Calculated properties

| Compound | Symmetry | Case | Theory | Remark | Result |
|---|---|---|---|---|---|
| OOH adsorbed on Mo(110) precovered with 2.9 (CH3)3CN per nm² | - | 1.75 nm² cell | rev-vdW-DF2 | an adsorbed state may be short-lived; only a state on top of the layer, and a chemisorbed one may have been missed | q_Bader(ads) -0.33 e; change in surface work function after adsorption 0.38 eV; maximum harmonic vibrational wavenumber of the adsorbate 3510 cm^-1 |
| gaseous VO(OiPr)3 | - | name: triisopropoxooxovanadium | binary-encounter-Bethe (BEB) theory on G0W0 levels//ωB97X-D3(BJ) | not checked against measurements | total ionization cross section at an incident electron energy of 70 eV 36.4 Å²; total ionization cross section at an incident electron energy of 100 eV 36.1 Å²; total ionization cross section at an incident electron energy of 200 eV 29.4 Å²; total ionization cross section at an incident electron energy of 500 eV 17.7 Å²; total ionization cross section at an incident electron energy of 1000 eV 10.8 Å² |
| polar orthorhombic (Pca21) Hf₀.₅Zr₀.₅O₂ with Mg on 3.12% of the cation sites and Ta on 6.25% of the cation sites | - | fully relaxed, single Zr₁₅Hf₁₄Ta₂MgO₆₄ SQS | DFT-LDA | not checked against measurements | cell length a 5.189 Å; b lattice parameter 4.982 Å; cell length c 5.005 Å |
| tetragonal SrTiO3 | I4/mcm | Ta on Ti's site, charge +1 | r2SCAN meta-GGA | - | mean Bader charge on 6 O atoms at 2.0 Å from the defect centre -1.32 e; mean Bader charge on 8 Sr atoms at 3.4 Å from the defect centre 1.63 e; net atomic charge from Bader analysis for one Ti atom 3.9 Å from the center of the defect 2.30 e; mean Bader charge on 2 O atoms at 4.3 Å from the defect centre -1.30 e |
| nonpolar orthorhombic Pbcn polymorph of Hf₀.₇₅Zr₀.₂₅O₂ at an Ge cation fraction of 3.12% | - | fully relaxed, single Hf₂₃Zr₈GeO₆₄ SQS | r2SCAN+rVV10 | not checked against measurements | min(a_pc, b_pc, c_pc) 4.913 Å; intermediate edge length of the pseudocubic cell 5.188 Å; longest pseudocubic lattice constant 5.684 Å |
| HfO2 | Pca21 | La on Hf's site next to Ta on Hf's site, charge +1, spin 1/2, about C1 symmetry, nucleus: Ta with 7 O at 1.93 to 2.24 Å, part of the defect, 5.1 Å from the atom with the most spin | HSE06 hybrid DFT | transition-metal guests' couplings missed their lab check; a lower, rearranged state exists; the electron may be partly the host's own; the isotropic part lacks core polarization; in a test radical the isotropic part was over 25% off the all-electron value | ¹⁸¹Ta anisotropic hyperfine parameter b (A∥ = a + 2b) 0.14 MHz |
| Ni₂Si | #62 | migration of the molybdenum interstitial, cell setting with b < a < c | optB86b-vdW on r2SCAN geometries | not checked against measurements; the whole cell distorts, so it may depend on the cell's size | migration energy along [010] 1.92 eV; barrier to long-range 3D migration 2.21 eV; formation energy of the highest transition state for Mo migration, referenced to bulk Mo 5.54 eV |
| Ir(111), with a quarter layer of O in fcc hollows (2×2) | - | Cl atom (bonded to Sn, and to Ir of the surface; one of 2 alike) of intact adsorbed SnCl4, coverage 0.98 per nm² | r2SCAN+rVV10 | at best metastable, as a reacted form is lower | d(Cl–Sn) 2.71 Å; adsorbate–substrate bond distance d(Cl–Ir) 2.38 Å; vertical offset Δz from the highest non-H atom of the pre-adsorption surface 1.2 Å |